First-principles data

Calculations on WOCl on W(110) with rev-vdW-DF2 (remark: this method missed its lab check) yield an E_ads (negative if bound) of -6.66 eV and a formation energy referenced to solid W and gas-phase HCl, H₂O and H₂ of -2.59 eV. Calculations on aniline adsorbed on fluorinated bixbyite Y2O3(111), with 3.1 bridging F per nm² (coverage 0.52 per nm², intact) with RPBE-D3//r2SCAN+rVV10 (remark: not checked against measurements) yield an adsorption energy E_ads (negative = exothermic) of -1.59 eV. Calculations on RuCp2 adsorbed on bare β-Mo2N(001) (coverage 0.69 per nm², intact) with vdW-DF2 (remark: the same calculation in r2SCAN+rVV10 missed its lab check; partly dissociated, with a bond stretched by over 18%; the surface is metastable, as it has a lower form; a bond of the surface opens) yield an adsorption energy E_ads (negative = exothermic) of -0.80 eV. Calculations on Ru(C2H5)Cp(CO)2 adsorbed on Ru(10-11) with r2SCAN+rVV10//rev-vdW-DF2 (remark: the same calculation in rev-vdW-DF2 missed its lab check; some starts fell apart, so it may be short-lived) yield an E_ads (negative if bound) of -3.90 eV and a formation energy referenced to solid Ru and gas-phase CH₄, H₂O and H₂ of 8.64 eV.